Ti2MoZr6N3 in C2/m
functional: PET-MAD-S 1.6 (machine-learned potential)
min. optical phonon freq. at Γ (imag. as negative): 84.56 cm⁻¹

Nb2W5 in R-3m
functional: DFT-r2SCAN
atomic volume: 16 Å3/atom

KLiTlSb in R3m
functional: DFT-PBEsol
remark: doubtful: the gap is so narrow that the bands may be inverted
hole eff. mass (directional harmonic avg.): 0.393 m_0

As4O7 in P-1
functional: PBEsol0
calculated min. direct gap: 4.631 eV

BaCaTe2 in R-3m
functional: DFT-HSE06
atomic volume: 38 Å3/atom

Mg4Te3Se in P6_3mc
functional: PET-OMat-S (machine-learned potential)
atomic volume: 32 Å3/atom

TiMo2SiC4 in P3m1
functional: DFT-r2SCAN
calculated band gap Eg: 0.0 eV

W5Nb3 in Pm
functional: DFT-r2SCAN
density ρ: 14.71 g/cm³
mean nearest-neighbour distance: 2.624 angstrom
cell parameter a: 5.121 angstrom
cell parameter along the b axis: 5.142 angstrom
cell parameter along the c axis: 5.136 angstrom
β (conventional cell): 90.03 degrees

Hf4RhZn in P4/mmm
functional: PET-MAD-S 1.6 (machine-learned potential)
VRH shear modulus G: 47.69 GPa
modulus of elasticity (Hill average): 126.2 GPa
elastic stiffness constant C11: 171.2 GPa
elastic stiffness constant C12: 85.78 GPa
elastic stiffness constant C13: 104.2 GPa
elastic stiffness constant C33: 142.6 GPa

wurtzite aluminium antimonide
functional: DFT-HSE06
calculated band gap Eg: 1.6 eV
measured: AlSb (F-43m): band gap 1.58 eV (indirect)

EuZn in P4/mmm
functional: DFT-PBEsol
electronic DOS in a window of about ±0.4 eV centered on the Fermi energy: 2.725 states/eV per atom
largest on-site spin moment: 6.796 μ_B

SrZn3Al in I4mm
functional: DFT-HSE06
remark: without LO-TO splitting
highest-frequency Γ mode without LO–TO splitting: 255 cm⁻¹